At the r2SCAN with HSE06 band edges level, Tiᵢ in rhombohedral YOF (R3̄m) (remark: a lower state may be missing; a further charge may be stable) shows a maximum stable charge state, q_max of 4 e and a lower limit of the stable charge states of 0.00 e.
At the ωB97X-D3(BJ) level, an intermediate of the gas-phase ligand exchange Ru(EtCp)2 + AlH3 → RuH(EtCp) + AlH2(EtCp) (singlet, with both the old and the new bonds) shows a Ru–C distance (bond broken in the reaction) of 2.28 Å, a Ru-C MBO (bond broken on reaction) of 0.95, an Al–H distance (bond broken in the reaction) of 1.79 Å, an Al-H MBO (bond broken on reaction) of 0.46, a Ru–H distance (bond formed in the reaction) of 1.67 Å and a Mayer bond order (MBO) of the Ru–H bond created during the reaction of 0.47.
At the optB88-vdW//rev-vdW-DF2 level, the Si/Ti-terminated (131) surface of C54-type TiSi₂ with an adsorbed C₆H₆ layer (lattice constants a < b < c) (1.84 nm² cell) (remark: not checked against measurements) shows an average adsorption energy per adsorbate at a coverage of 0.5 nm⁻² (negative if bound) of -1.43 eV, an average adsorption energy per adsorbate at a coverage of 1.1 nm⁻² (negative if bound) of -1.41 eV, an average adsorption energy per adsorbate at a coverage of 1.6 nm⁻² (negative if bound) of -1.23 eV, an average adsorption energy per adsorbate at a coverage of 2.2 nm⁻² (negative if bound) of -1.12 eV and an average adsorption energy per adsorbate at a coverage of 2.7 nm⁻² (negative if bound) of -1.05 eV.
According to RPBE//rev-vdW-DF2, the SiH₃CH₂CHCH₂* → CH₂CHCH₂* + SiH₃* reaction on silicon-terminated IrSi(011) (axes b < a < c) (remark: a pose with a barely broken bond is lower; it probably has a faster way to split) has an intrinsic activation energy of the surface step, from the adsorbed reactant of 1.52 eV.
According to optB88-vdW//rev-vdW-DF2, ring fragment cyclo[CH₂CH₂CH₂CH₂CH] adsorbed on the Si-terminated CoSi₂(111) facet (remark: the same calculation in rev-vdW-DF2 missed its lab check) has a ΔE_form (ref. CH₄(g) and H₂(g)) of 3.22 eV.
According to r2SCAN+rVV10//rev-vdW-DF2, SiHI3 adsorbed on Si-terminated Mo3Si(110) (remark: the same calculation in rev-vdW-DF2 missed its lab check) has an adsorption energy E_ads (negative = bound) of -2.22 eV and a ΔE_form with HI, SiH₄ and H₂ gases as the energy reference of -4.32 eV.
According to RPBE at r2SCAN's lattice, Si on In's site next to a vacancy of In in zinc-blende InP (F-43m) (charge -2, Cs symmetry, local vibrational mode: the 3rd highest of 6 found about its light atoms) (remark: further local modes may be missing) has a harmonic wavenumber for a supercell of 64 lattice sites with single-k-point sampling of 393 cm^-1.
According to transition-state theory on RPBE//r2SCAN+rVV10, the reaction O-MoCl3(OH)* + H2O → O-MoCl2(OH)2* + HCl (co-reactant's ligand exchange; following O-H* + MoCl5 → O-MoCl4* + HCl and then O-MoCl4* + H2O → O-MoCl3(OH)* + HCl; the grafted Mo is bonded to one O of the surface) on SiO₂(101) surface (α-cristobalite) bearing 4.9 OH/nm² as single silanols (1.63 nm² cell) (remark: r2SCAN+rVV10 missed its lab check on barriers; the products lie above the transition state) has a lg(r/s⁻¹) per free surface site, gas → TS, 1 Torr, 200 °C of -1.3, a lg(r/s⁻¹) per free surface site, gas → TS, 1 Torr, 300 °C of -0.8, a lg(r/s⁻¹) per free surface site, gas → TS, 1 Torr, 400 °C of -0.5, a log10[k(100 °C)/s⁻¹], starting from the adsorbed state of 3.4, a log10[k(200 °C)/s⁻¹], starting from the adsorbed state of 5.1 and a log10[k(300 °C)/s⁻¹], starting from the adsorbed state of 6.3.
At the ωB97M-V/C-PCM//B3LYP-D4 level, the aqueous oxidation of the Si-H bond of Si-H on the dimer of a nine-atom cage cut from Si(100) and capped with H (a cluster model of silicon) by peracetic acid (3 further explicit waters, etchant at 1 mol/L, one-step oxidation) (remark: this method missed its lab check; B3LYP-D4 and ωB97M-V disagree, so the saddle may be misplaced; probably too high, as this functional overestimates saddles with a long O-O bond) shows a largest free energy barrier at 25 °C measured from the reactants or any preceding minimum of 147.1 kJ/mol and a log10(k_Eyring/s⁻¹) per bond at 25 °C with 1 mol/L etchant of -13.0.
According to DFT (r2SCAN), a Zn atom (bonded to 4 O; 3.96 Å from the defect) at interstitial H (charge +1; as a hydroxyl; nearest metals Zn at 2.5 Å, In at 2.5 Å, Zn at 2.8 Å, In at 2.8 Å and Zn at 2.8 Å) in amorphous indium gallium zinc oxide with an atomic ratio of In:Ga:Zn = 1:3:6 (remark: such values missed their lab check; a learned potential made the glass) has a ⁶⁷Zn NMR quadrupolar coupling parameter C_Q of 23.2 MHz and a ηQ of 0.70.
According to r2SCAN ΔSCF on r2SCAN+rVV10 geometries, a Hf atom (bonded to 4 Br, and to 2 O of the surface) of intact adsorbed HfBr4 on OH-terminated amorphous HfO₂ (6.7 OH nm⁻²) (coverage 0.84 per nm²) (remark: its lab check passed, but had no case like this; one small patch, and a learned potential made the glass; its calibration, in a metal, may not carry over; less sure for a transition metal in a compound) has a Hf 4f7/2 core-electron binding energy (CEBE) from the adsorbate-free substrate's vacuum level on a scale anchored to one measured line of 21.62 eV.
At the transition-state theory on optB88-vdW//r2SCAN+rVV10 level, the reaction MoCl5 → MoCl4* + Cl* at a full inhibitor layer of bis(dimethylamino)dimethylsilane (bound by SiMe2(NMe2)2 → SiC6H17N2* + ½ H2; 2.0 per nm²) on pristine Mo(110) (1.54 nm² cell, gas at 10 Pa) (remark: not checked against measurements; from a constrained structure, not a true saddle; the inhibitors move aside, over an unknown barrier; with estimated vibrations) shows a decadic logarithm of the reaction probability per incident molecule at 400 °C of 0.0.
At the harmonic transition-state theory on rev-vdW-DF2 level, the CH₃NH₂* fragmentation step giving CH₃* + NH₂* on an W(110) slab (remark: this method missed its lab check on barriers; only an estimate, as no saddle converged) shows a log10(kf/s⁻¹) at 200 °C of 1.0, a log10(kf/s⁻¹) at 300 °C of 2.8, a log10(kf/s⁻¹) at 400 °C of 4.2, a log₁₀(k_−1/s⁻¹), reverse step, per site with θ = 1 for each reacting adsorbate, T = 300 °C of -8.8 and a log10 of the reactive uptake coefficient per gas-surface collision at T = 300 °C of -2.2.
At the ωB97M-V//r2SCAN+rVV10 level, WCl5 adsorbed on hydroxylated α-Al2O3(0001), with 15.3 bridging OH per nm² (coverage 0.73 per nm², reacted: WOHCl5 (with OH from the surface, unbound)) (remark: not checked against measurements; other products may be lower) shows a reaction energy for chemisorption from the gas, with reaction at the surface (negative = exothermic) of -1.51 eV.
At the DFT-LDA level, wurtzite Al₀.₇₅Sc₀.₂₅N doped with 2.08% La on the cation sites (stress-free, one quasi-random Al35Sc12LaN48 cell) shows an ε11^S (static, ⊥ c) of 9.89 and a static k value along c at fixed strain of 13.21.
At the DFT (r2SCAN) level, Be on B's site next to C on N's site in BN (F-43m) (charge 0, C3v symmetry, atom: the defect's Be, with 3 N and 1 C as neighbours) shows an on-site force constant along the stiffest axis (all other atoms fixed) of 28.4 eV/Å², a middle eigenvalue of the on-site force-constant matrix with all other atoms held fixed of 27.2 eV/Å² and an on-site IFC (softest axis, other atoms fixed) of 9.08 eV/Å².